Relaxed structures from a DFT study of SiH3N(C(CH3)(NCH(CH3)2))(CH(CH3)2) adsorbed on Co/Si-terminated CoSi2(110)

They can include metastable forms and reference structures, such as a clean host or a free molecule. Learned potentials proposed many of the starting structures, and made any amorphous part.

A slab (C8Co40H20N2Si81), relaxed in rev-vdW-DF2 with the first 72 atoms held:
151
Lattice="13.1029 0 0 -4.3676 12.3535 0 0 0 27.5" pbc="T T F"
Co 0 0 6
Co 6.551 0 6
Si 2.184 0.772 6
Si 8.735 0.772 6
Si 0 2.316 6
Si 6.551 2.316 6
Co 2.184 3.088 6
Co 8.735 3.088 6
Si 4.368 3.861 6
Si 10.919 3.861 6
Si 2.184 5.405 6
Si 8.735 5.405 6
Co -2.184 6.177 6
Co 4.368 6.177 6
Si 0 6.949 6
Si 6.551 6.949 6
Si -2.184 8.493 6
Si 4.368 8.493 6
Co 0 9.265 6
Co 6.552 9.265 6
Si 2.184 10.037 6
Si 8.735 10.037 6
Si 0 11.581 6
Si 6.551 11.581 6
Co 3.276 0 7.891
Co 9.827 0 7.891
Si 5.46 0.772 7.891
Si 12.011 0.772 7.891
Si 3.276 2.316 7.891
Si 9.827 2.316 7.891
Co -1.092 3.088 7.891
Co 5.459 3.088 7.891
Si 1.092 3.861 7.891
Si 7.643 3.861 7.891
Si -1.092 5.405 7.891
Si 5.46 5.405 7.891
Co 1.092 6.177 7.891
Co 7.643 6.177 7.891
Si 3.276 6.949 7.891
Si 9.827 6.949 7.891
Si 1.092 8.493 7.891
Si 7.643 8.493 7.891
Co -3.276 9.265 7.891
Co 3.276 9.265 7.891
Si -1.092 10.037 7.891
Si 5.46 10.037 7.891
Si -3.276 11.581 7.891
Si 3.276 11.581 7.891
Co 0 0 9.783
Co 6.551 0 9.783
Si 2.184 0.772 9.783
Si 8.735 0.772 9.783
Si 0 2.316 9.783
Si 6.551 2.316 9.783
Co 2.184 3.088 9.783
Co 8.735 3.088 9.783
Si 4.368 3.861 9.783
Si 10.919 3.861 9.783
Si 2.184 5.405 9.783
Si 8.735 5.405 9.783
Co -2.184 6.177 9.783
Co 4.368 6.177 9.783
Si 0 6.949 9.783
Si 6.551 6.949 9.783
Si -2.184 8.493 9.783
Si 4.368 8.493 9.783
Co 0 9.265 9.783
Co 6.552 9.265 9.783
Si 2.184 10.037 9.783
Si 8.735 10.037 9.783
Si 0 11.581 9.783
Si 6.551 11.581 9.783
Co -1.092 3.103 11.621
Co 5.467 3.112 11.648
Co 1.092 6.194 11.602
Co 7.659 6.19 11.645
Co 3.21 9.25 11.623
Co -3.258 9.274 11.623
Co 5.456 12.348 11.621
Si 5.488 0.791 11.678
Si 12.002 0.783 11.681
Si 3.288 2.315 11.683
Si 9.824 2.326 11.699
Si 1.096 3.875 11.678
Si 7.673 3.871 11.698
Si -1.102 5.422 11.7
Si 5.462 5.434 11.699
Si 3.287 6.932 11.701
Si 9.846 6.933 11.684
Si 7.628 8.512 11.691
Si 5.432 10.018 11.685
Si -3.292 11.579 11.687
Si 3.28 11.57 11.655
Si 1.014 8.502 11.809
Si -1.053 9.993 11.823
Co -1.03 12.294 11.823
Si 2.036 0.85 13.407
Co 13.042 0.002 13.541
Si 6.611 2.306 13.493
Co 2.172 3.118 13.528
Si 4.352 3.894 13.508
Si 8.748 5.439 13.547
Si 6.577 6.941 13.542
Si -2.323 8.486 13.501
Si 4.297 8.545 13.547
Si 8.69 10.031 13.508
Co 2.238 12.35 13.491
Si 8.783 0.79 13.554
Si -0.057 2.356 13.581
Co 8.775 3.123 13.572
Si 10.976 3.86 13.554
Si 2.157 5.449 13.578
Co -2.155 6.211 13.602
Co 4.387 6.204 13.573
Si 0.102 6.811 13.558
Co 6.507 9.261 13.561
Si 2.199 10.017 13.55
Si 6.481 11.595 13.552
Si 0.107 11.511 13.765
Co -0.16 9.125 13.97
N -0.293 11.424 15.493
H 2.363 7.774 15.563
C -0.842 10.112 15.63
H 3.259 1.842 15.803
H -2.874 10.822 15.759
H 5.753 1.257 15.983
H -1.942 7.099 15.977
N 0.032 9.011 16.054
H -2.724 9.129 16.249
H 1.716 10.229 16.179
C -2.22 10.105 16.272
H 2.033 0.713 16.434
C 4.101 0.013 16.647
C 3.043 1.115 16.602
C 2.384 8.221 16.564
H 3.39 8.639 16.722
C 1.356 9.337 16.717
C 5.491 0.618 16.84
H 0.275 6.444 16.755
Si -0.743 7.52 16.754
H 1.903 12.203 16.936
H 2.236 7.419 17.302
H -2.132 10.412 17.331
H -0.493 11.748 17.529
H 3.04 1.665 17.556
H 5.51 1.248 17.743
H -1.151 7.843 18.155
C 1.201 9.67 18.207
H 0.404 10.394 18.411
H 2.148 10.098 18.569
H 1.001 8.767 18.801
